Calculated properties

polar orthorhombic (Pca21) ZrO2 with Sr on 6.25% of the cation sites and compensating vacancies on 3.12% of the O sites, with the dopants filling adjacent cation planes in turn, normal to the polar phase's b axis, stress-free, Zr30Sr2O62 cell, lowest unconstrained path found for polarization reversal in 32 formula units
functional: r2SCAN
remark: not checked against measurements
switching barrier: 51.3 meV per formula unit

Ca₃Zr₂O₇ member of the Ruddlesden-Popper homologous series, (001) film at -2% biaxial strain, space group Cmc21
functional: r2SCAN+rVV10
remark: not checked against measurements
mean bond length of Ca: 2.355 Å
shortest bond of Ca: 2.254 Å
effective coordination number of Ca: 5.3
largest displacement of Ca from its ideal site: 0.39 Å
mean bond length of Zr: 2.083 Å
shortest bond of Zr: 2.057 Å

V2N (P-31m), Co on V's site
functional: PBEsol on r2SCAN geometries
remark: not checked against measurements
solution energy (against bulk Co and bulk V): 1.95 eV

2H-AlN, Se incorporated on the N sublattice (Se(N)), charge +1, no free-carrier scattering, averaged over directions
functional: r2SCAN + T-matrix and Boltzmann transport
remark: this method missed its lab check on dopants that give free carriers; the defect's scattering is probably a little low
threshold defect concentration (lowering the lattice thermal conductivity at 300 K by 10%): 2.9e+18 cm⁻³
threshold defect concentration (lowering the lattice thermal conductivity at 300 K by 50%): 5.1e+19 cm⁻³

amorphous oxide with a metal composition of In:Ga:Zn = 5:1:3, In atom (bonded to 5 O; 2.88 Å from the defect) at interstitial H (charge +1; as a hydroxyl; nearest metals Zn at 2.4 Å, In at 2.7 Å, In at 2.9 Å, In at 2.9 Å and In at 2.9 Å)
functional: HSE06 on r2SCAN geometries
remark: such values missed their lab check, which had only other elements; a learned potential made the glass; includes a lasting rearrangement of the glass
quadrupole coupling C_Q of ¹¹⁵In: -310 MHz

N substituting for O together with added H near the amorphous SiO₂/amorphous InGaZnO₄ interface (structural model 2), 1.5 Å into the amorphous InGaZnO4 from interface 1
functional: r2SCAN
remark: one site in one model; not checked against measurements
binding energy (positive if bound) relative to a free H atom (charge 0 before and after): 4.63 eV
binding energy (positive if bound) relative to a free H atom (Fermi level at mid-gap of amorphous InGaZnO4): 4.43 eV
binding energy (positive if bound) relative to a free H atom (Fermi level at the CBM of amorphous InGaZnO4): 4.63 eV

isolated slab with 6 metal-atom layers built from bulk P42/nmc HfO₂ in the (110) orientation, indexed on a 3.6 × 3.6 × 5.2 Å cell, at +3% biaxial strain, bare, held to its symmetry
functional: r2SCAN+rVV10
remark: not checked against measurements
in-plane stress along the cell's 5.19 Å edge (of the equally strained bulk crystal, positive if tensile): 14.14 GPa
in-plane stress perpendicular to the cell's 5.19 Å edge (of the equally strained bulk crystal, positive if tensile): 9.07 GPa
in-plane shear stress magnitude along the cell's 5.19 Å edge (of the equally strained bulk crystal): 0.00 GPa

clean Ru(0001), C atom (in C4CrO4; bonded to O and Cr; one of 2 alike) of reacted Cr(CO)6 (split into C4CrO4 (on Ru) and 2 × CO (on Ru)), coverage 0.99 per nm²
functional: r2SCAN+rVV10
remark: other products may be lower
bond length C-O: 1.14 Å
bond length C-Cr: 1.87 Å
height above the adsorbate-free surface's top heavy atom: 3.5 Å

Ta (Im-3m), free-standing 0.66 nm thick (100) film, 4 atomic layers
functional: RPBE on rescaled r2SCAN geometries
remark: not checked against measurements
excess energy over the bulk crystal (0 K): 0.889 eV/atom
excess energy per nominal surface area (0 K): 2.55 J/m²

the reaction HBr* + O* → OH* + Br* on Mo/N-terminated β-Mo2N(001)
functional: RPBE//rev-vdW-DF2
remark: no saddle, as the path falls straight to the products
energy of the proposed path's top above the separately adsorbed reactants: 0.05 eV

Mo(110)-supported Ni6 cluster, lowest heaped or upright form
functional: r2SCAN+rVV10
shortest Ni-Ni distance within the cluster: 2.27 Å
shortest distance to a surface Mo atom: 2.33 Å
net Bader charge on the cluster: -1.67 e
net Hirshfeld spin moment on the cluster: 1.3 μB
adhesion energy against the free cluster frozen in this shape (positive if bound): 15.41 eV

gaseous Ir(CNMe), name: (methyl isocyanide)iridium
functional: B2GP-PLYP-D3(BJ)//ωB97X-D3(BJ)
remark: not checked against measurements; includes a large, rough spin-orbit shift
vertical electron affinity: 0.51 eV
adiabatic electron affinity: 1.16 eV
anion vertical detachment energy: 1.37 eV

Mg_Zr at the 180° domain wall on (010) in polar orthorhombic ZrO₂ (space group Pca2_1), with the tetragonal pattern reversed and the polar layers in register, which is locally Pbca, charge -2, defect at (0, 0, 0) of the non-polar parent's cell, one defect per 54 Å² of wall, wall moving with oxygen crossing the cation plane
functional: LDA on r2SCAN+rVV10 geometries
remark: not checked against measurements
barrier for the same area of wall without the defect: 0.690 eV

pair of neutral Kr and Mo atoms in vacuum, lowest electronic state found, spin-unrestricted
functional: scalar-relativistic r2SCAN
expectation value of S² (2.2 Å apart): 12
expectation value of S² (2.4 Å apart): 12
expectation value of S² (2.6 Å apart): 12
expectation value of S² (2.8 Å apart): 12
expectation value of S² (3 Å apart): 12
expectation value of S² (3.25 Å apart): 12

orthorhombic Pca2_1 HfO₂:Al (6.25% of cation sites) with compensating vacancies on 1.56% and additional uncompensated vacancies on 3.12% of the O sites, stress-free, one quasi-random Hf30Al2O61 cell
functional: r2SCAN+rVV10
density: 10.174 g/cm³
effective polar phonon frequency: 310 cm-1

amorphous InGaZnO4 of low density (4.75 g/cm³), O atom (bonded to 1 In and 2 Zn; 2.76 Å from the defect) at an O vacancy holding one H (charge +1; as H on metal; the missing O was bonded to 1 Ga and 3 Zn; nearest metals Ga at 1.7 Å, Zn at 2.0 Å, Zn at 2.3 Å, Zn at 2.6 Å and Ga at 3.8 Å)
functional: r2SCAN
remark: not checked against measurements; a learned potential made the glass; without the cell's charged background, about 0.2 eV higher per unit of positive charge; with the core hole its sign may differ
initial-state O 1s binding-energy shift (relative to its element's mean in the defect-free film): 0.36 eV
initial-state O 1s binding-energy shift (relative to the same atom without the defect): 0.35 eV